| Formula | Space group | Case | Method | Result |
|---|---|---|---|---|
| wurtzite GaN | P63mc | Tc at the Ga position, charge +2, spin 1, about C3v symmetry, nucleus: Ga with 4 N at 1.94 to 1.95 Å, 5.24 Å from the atom with the most spin | r2SCAN on HSE06 geometries | CQ(⁶⁹Ga) -1.78 MHz; N↑ − N↓ in the atom's Voronoi cell 0.000 electrons |
| beta-Ga2O3 | C2/m | In on Ga's site next to a vacancy of Ga, charge -1, spin 1, on the Ga site with 4 O at a mean 1.84 Å and the Ga site with 6 O at a mean 2.00 Å, about Cs symmetry, nucleus: Ga with 6 O at 1.91 to 2.09 Å, 1.98 Å from the atom with the most spin, mean of 2 alike | HSE | CQ(⁶⁹Ga) 12.3 MHz; quadrupole asymmetry parameter 0.18; N↑ − N↓ in the atom's Voronoi cell -0.006 electrons; s-projected spin magnetization within the atom's PAW sphere -0.005 electrons; PAW-sphere p spin population of the atom -0.007 electrons; integrated d spin density inside the atomic PAW sphere 0.002 electrons |